Calculated properties

Compound & Method & Remark & Result \\
\hline
monoclinic ScNbO$_{4}$ (010) grown on tetragonal CuInSe$_{2}$ (101) & r²SCAN+rVV10 with HSE06 band edges & - & ΔE$_{v}$ (ScNbO$_{4}$ relative to CuInSe$_{2}$) -2.64 eV; ΔE$_{c}$ (ScNbO$_{4}$ relative to CuInSe$_{2}$) 1.75 eV \\
cubic RhSi (100)/normal spinel MgIn$_{2}$S$_{4}$ (100) interface & r²SCAN+rVV10 & - & closest atomic contact across the interface 2.20 Å; interfacial dipole -0.94 eV \\
trigonal CuScS$_{2}$ (11$\bar{2}$0)/TiO$_{2}$ (110) (P4$_{2}$/mnm) interface & r²SCAN+rVV10 & - & ideal work of separation 1.14 J m-2; closest atomic contact across the interface 2.06 Å; interfacial dipole -0.01 eV \\
Pt (111) on top of Al$_{2}$SiO$_{5}$ (001) & r²SCAN+rVV10 & - & equilibrium interfacial distance d$_{0}$ 1.97 Å \\
orthorhombic GeSe (100) grown on tetragonal TeO$_{2}$ (100) & r²SCAN+rVV10 with HSE06 band edges & - & ΔE$_{v}$ (GeSe relative to TeO$_{2}$) 2.35 eV; ΔE$_{c}$ (GeSe relative to TeO$_{2}$) -0.44 eV \\
orthorhombic ZrSi (010)/orthorhombic GeS (100) interface & r²SCAN+rVV10 & this method failed a lab check: work of separation & ideal work of separation 0.65 J m-2 \\
monoclinic Bi$_{2}$Se$_{3}$O$_{10}$ (110) grown on tetragonal BaO$_{2}$ (001) & r²SCAN+rVV10 with HSE06 band edges & - & ΔE$_{v}$ (Bi$_{2}$Se$_{3}$O$_{10}$ relative to BaO$_{2}$) -1.39 eV \\
face-centered cubic Pt (100)/cubic ErNiSb (100) interface & r²SCAN+rVV10 & this method failed a lab check: work of separation & ideal work of separation 3.86 J m-2 \\